Simulation summary

At the HSE06 level, rhombohedral As2Te2Se (space group R-3m, #166) shows an Eg (HSE06, freestanding monolayer) of 1.22 eV.